Relaxed structures from a DFT study of the gas-phase reaction Hf(MeCp)2(CH3)2 + cyclo[NHSiH2NHSiH2] → Hf(NHSiH2NHSiH2CH3)(MeCp)2(CH3); second reactant: a molecular model of a silazane ring of two Si, surface modeled: silicon nitride

They can include metastable forms and fragments. Learned potentials proposed many of the starting structures.

A free molecule (14 C, 26 H, 1 Hf, 2 N and 2 Si atoms, singlet), relaxed in ωB97X-D3(BJ):
45
pbc="F F F"
Hf -0.362 0.669 -0.2
C -2.007 1.65 1.009
H -2.308 2.656 0.671
H -1.685 1.751 2.061
H -2.911 1.018 1.015
C -3.265 1.964 -1.921
H -3.886 1.906 -2.83
H -2.853 2.982 -1.86
H -3.919 1.808 -1.053
C -2.175 0.932 -1.978
C -0.918 1.077 -2.614
H -0.555 1.986 -3.095
C -0.226 -0.163 -2.541
H 0.761 -0.38 -2.949
C -1.061 -1.083 -1.865
H -0.812 -2.119 -1.645
C -2.248 -0.405 -1.498
H -3.081 -0.831 -0.939
C 1.442 1.3 2.816
H 2.073 2.012 3.372
H 0.438 1.322 3.267
H 1.872 0.299 2.973
C 1.402 1.652 1.354
C 0.709 2.746 0.775
H 0.084 3.456 1.314
C 0.962 2.754 -0.617
H 0.569 3.476 -1.333
C 1.821 1.662 -0.909
H 2.212 1.393 -1.889
C 2.09 0.987 0.305
H 2.704 0.094 0.414
C 2.95 -2.769 1.202
H 3.958 -2.467 0.873
H 2.527 -1.952 1.805
H 3.051 -3.652 1.851
Si 1.86 -3.156 -0.267
H 1.883 -1.988 -1.192
H 2.439 -4.315 -1.007
N 0.25 -3.605 0.163
H -0.03 -4.553 -0.039
Si -0.81 -2.583 1.077
H -0.91 -3.049 2.493
H -2.175 -2.688 0.489
N -0.175 -1.001 1.04
H 0.315 -0.79 1.901
